Calculated properties

Within PBEsol+DMFT at 600 K with a fixed double counting, LiNiN (Pmc21) (double counting: fixed, bands: pbesol, kelvin: 600) is found to have a magnetic-ion character at the poorer band edge in DMFT, set to 0 if gapless or if a wide band determines the gap of 0.00 %.

the nickel palladium telluride Ni₂Pd₅Te (C2/m, No. 12) (u: 7.1, double counting: fixed, bands: pbesol, kelvin: 600) was studied in PBEsol+DMFT at 600 K with U = 7.1 eV and a fixed double counting, where its magnetic-ion character at the poorer band edge in DMFT, set to 0 if gapless or if a wide band determines the gap equals 0.00 %.

Within PBEsol+DMFT at 600 K with a fixed double counting, Ni₄Pd intermetallic (I4/mmm, No. 139) (double counting: fixed, bands: pbesol, kelvin: 600) is found to have a magnetic-ion character at the poorer band edge in DMFT, set to 0 if gapless or if a wide band determines the gap of 0.00 %.

W₃CrPt₈ intermetallic (Cmmm, No. 65) was studied in r2SCAN+DMFT at 600 K with a fixed double counting, where its magnetic-ion character at the poorer band edge in DMFT, set to 0 if gapless or if a wide band determines the gap equals 0.00 %.

Within r2SCAN+DMFT at 600 K with a fixed double counting, FeS₂ (iron(II) disulfide) (I-42d, No. 122) (double counting: fixed, bands: r2scan, kelvin: 600) is found to have a magnetic-ion character at the poorer band edge in DMFT, set to 0 if gapless or if a wide band determines the gap of 0.00 %.

Within r2SCAN+DMFT at 600 K with a fixed double counting, the lithium iron aluminum silicide LiFe₂AlSi₂ (P4mm, No. 99) (double counting: fixed, bands: r2scan, kelvin: 600) is found to have a magnetic-ion character at the poorer band edge in DMFT, set to 0 if gapless or if a wide band determines the gap of 0.00 %.

NiAs-type chromium(II) selenide was studied in PBEsol+DMFT at 600 K with a fixed double counting, where its magnetic-ion character at the poorer band edge in DMFT, set to 0 if gapless or if a wide band determines the gap equals 0.00 % and its DMFT lasting moment m averaged over the Cr sites equals 3.98 μ_B.

Within r2SCAN+DMFT at 600 K with J = 0.1 eV, cubic perovskite MoBaO₃ (j: 0.1, double counting: following, bands: r2scan, kelvin: 600) is found to have a magnetic-ion character at the poorer band edge in DMFT, set to 0 if gapless or if a wide band determines the gap of 0.00 %.

Within PBEsol+DMFT at 600 K with a fixed double counting, Fe₃Co₂Ga₃ intermetallic (R3m, No. 160) is found to have a magnetic-ion character at the poorer band edge in DMFT, set to 0 if gapless or if a wide band determines the gap of 0.00 % and a DMFT lasting moment m averaged over the Fe sites of 1.43 μ_B.

Ti₂Mo intermetallic (I4/mmm, No. 139) (double counting: fixed, bands: r2scan, kelvin: 600) was studied in r2SCAN+DMFT at 600 K with a fixed double counting, where its magnetic-ion character at the poorer band edge in DMFT, set to 0 if gapless or if a wide band determines the gap equals 0.00 %.

Within PBEsol+DMFT at 600 K with a fixed double counting, the gallium niobium sulfide Ga₂Nb₃S₆ (R32, No. 155) is found to have a magnetic-ion character at the poorer band edge in DMFT, set to 0 if gapless or if a wide band determines the gap of 0.00 %.

Within r2SCAN+DMFT at 600 K with a fixed double counting, Fe₁₃Pt₃ intermetallic (Amm2, No. 38) is found to have a magnetic-ion character at the poorer band edge in DMFT, set to 0 if gapless or if a wide band determines the gap of 0.00 % and a DMFT lasting moment m averaged over the Fe sites of 2.12 μ_B.

Within r2SCAN+DMFT at 600 K with a fixed double counting, the strontium cobalt palladium arsenide SrCoPdAs₂ (I-4m2, No. 119) (double counting: fixed, bands: r2scan, kelvin: 600) is found to have a magnetic-ion character at the poorer band edge in DMFT, set to 0 if gapless or if a wide band determines the gap of 0.00 %.

Within PBEsol+DMFT at 600 K with a fixed double counting, Ti2Nb3Te4 (C2/m) (double counting: fixed, bands: pbesol, kelvin: 600) is found to have a magnetic-ion character at the poorer band edge in DMFT, set to 0 if gapless or if a wide band determines the gap of 0.00 %.

Within r2SCAN+DMFT at 600 K, MgV₂B₂O₆ (Pnnm, No. 58) (double counting: following, bands: r2scan, kelvin: 600) is found to have a magnetic-ion character at the poorer band edge in DMFT, set to 0 if gapless or if a wide band determines the gap of 49 %.

the iron rhodium silicide Fe₂Rh₃Si (P2/m, No. 10) was studied in r2SCAN+DMFT at 600 K with a fixed double counting, where its magnetic-ion character at the poorer band edge in DMFT, set to 0 if gapless or if a wide band determines the gap equals 0.00 % and its DMFT lasting moment m averaged over the Fe sites equals 2.62 μ_B.